We ran PET-OMat-S (machine-learned potential) on Na2MnCoAs2 (space group P-4m2) and found that its Voigt–Reuss–Hill shear modulus is 26.81 GPa, its Young's modulus E in the Hill approximation is 65.98 GPa, its C11 is 88.06 GPa, its C12 is 19.22 GPa, its C13 is 26.76 GPa and its C33 is 53.00 GPa.
When Ba1 Se3 Zr1 (space group P63/mmc) (fixed BaZrS3 cell) is calculated with DFT-PBEsol, the average nearest-neighbour interatomic distance is 2.777 Å and the average distance from the Se site to its 2 nearest neighbors is 2.625 Å.
When HfO2 (space group Pca21) (+1.2% biaxial strain in the (001) plane) is calculated with DFT-PBEsol, the longest Hf–X distance (X = first-shell neighbor) is 2.249 Å and the strain component in the direction normal to (001) is -0.746 %.
When Cd1 Hg1 Te3 Zn1 (space group Imm2) (biaxially strained by +3% in the (001) plane, cell otherwise fixed) is calculated with DFT-r2SCAN, the electron band mass is 0.04 m₀.
When Cd1 Mg1 O4 Zn2 (space group Amm2) (uniaxial strain ε = -0.8% along [010]) is calculated with PET-OMat-S (machine-learned potential) (remark: without LO-TO splitting), the highest-frequency Γ mode without LO–TO splitting is 555 cm⁻¹.
We ran r2SCAN+rVV10 on In2GaAsSb2 (space group Imm2) and found that its calculated VBM–CBM gap is 0.00 eV.
We ran MACE-MPA-0 (machine-learned potential) on YCo4Ni (space group P-6m2) and found that its formation energy from the elements is -0.14 eV/atom.
When Co1 Cu1 Ni2 (space group P-6m2) (fixed RuNi2Cu cell) is calculated with DFT-r2SCAN, the density of states within about 0.2 eV of the Fermi energy is 1.084 states/eV per atom, the mean Fermi velocity ⟨v_F⟩ is 3.213 10⁵ m/s, the spin polarization ratio near the Fermi energy is -72.23 % and the maximum local spin moment is 2.051 μB.
We ran DFT-PBE on Fe1 Ni1 V6 (space group Pm-3) and found that its cell parameter a is 4.654 Å, its density ρ is 6.920 g/cm3 and its average nearest-neighbour interatomic distance is 2.380 Å.
When Ge5Si9 (space group C2) (-0.8% biaxial strain in the (001) plane) is calculated with MACE-MPA-0 (machine-learned potential), the volume is 21.1 Å³ per atom.
We ran SevenNet-l3i5 (machine-learned potential) on Cd2HgF6 (space group Immm) and found that its Voigt–Reuss–Hill shear modulus is 22.45 GPa and its Young's modulus E in the Hill approximation is 62.30 GPa.
We ran AM05 on BaSrHf2O6 (space group P4/mmm) (+0.8% uniaxial strain along [100]) and found that its volume is 14.2 Å³ per atom.
When Al1 In6 Sb7 (space group I-4m2) is calculated with PET-OMAD-S (machine-learned potential), the Voigt–Reuss–Hill shear modulus is 21.53 GPa, the Young's modulus E in the Hill approximation is 55.70 GPa, the C11 is 77.43 GPa, the C12 is 19.64 GPa, the C13 is 36.46 GPa and the C33 is 64.71 GPa.
We ran DFT-r2SCAN on Mo1 Se4 Sn1 (space group P2/m) and found that its density of states within about 0.2 eV of the Fermi energy is 0.494 states/eV per atom.
When CsRbMnF6 (space group F-43m) is calculated with DFT-PBEsol, the formation energy from the elements is -2.73 eV/atom.
We ran DFT-PBE on Al2 As1 P1 (space group P-4m2) (uniaxial strain ε = -1% along [110]) and found that its E_strained − E_unstrained is 0.560 meV atom⁻¹ and its uniaxial stress σ (positive in tension) is -0.773 GPa.
When O9 Sr3 Te2 (space group R-3c) is calculated with DFT (LDA), the calculated VBM–CBM gap is 2.28 eV.
When Al4 S1 Se3 (space group P3m1) is calculated with DFT (LDA), the orientationally averaged effective hole mass (harmonic average) is 0.428 m₀.
When Ge1 Si1 (space group C2/c) is calculated with HSE06@PBE, the calculated VBM–CBM gap is 1.06 eV. In experiments on Si0.5Ge0.5 (alloy, amorphous), the optical gap is 1.45 eV (film, hydrogenated a-Si,Ge:H, about 50 at.% Ge, glow discharge, Tauc plot).
We ran DFT-PBEsol on Al2 B2 N3 Sb1 (space group P3m1) (15 GPa) and found that its ΔV/V_0 is -7.629 %.
When Heusler Ni2ZnGe is calculated with MACE-MPA-0 (machine-learned potential), the incompressibility is 145 GPa.
When LaB6 (space group Pm-3m) is calculated with DFT-PBEsol, the incompressibility is 181 GPa. When it is measured, the bulk modulus is 163.2 GPa (single crystal, 300 K, derived from measured elastic constants, sound velocity).
We ran PBE+U on Cr1 Li2 Na6 O6 (space group R-3) and found that its maximum local spin moment is 2.210 μB.
We ran DFT-PBEsol on Cd1 O6 Sn2 Zn1 (space group R3) and found that its orientationally averaged effective hole mass (harmonic average) is 2.638 m₀.